DFT results

crystal	theory	remark	inverse interface capacitance with both electronic and lattice screening [m²/F]	interface contribution to EOT (relaxed ions) [Å]
LaOBr(001) deposited on FeCo(110)	r2SCAN+rVV10	an idealized interface; this method failed its lab check	0.0	0.0
HfSiO4(101) deposited on IrO2(100)	r2SCAN+rVV10	an idealized interface; this method failed its lab check	1.8	0.6